Simulation summary

According to HISS, the (110) surface of MgHfCuZn in F-43m (9.0 Å film) (remark: doubtful: it includes the strain energy of another functional's geometry) has a surface energy of 1.61 J/m2. According to r2SCAN+D3(BJ), a neutral native O interstitial in GaNaGeO$_{4}$ in I$\bar{4}$, tetragonal (35-atom cell, from the pure elements) has a defect formation energy of 1.59 eV.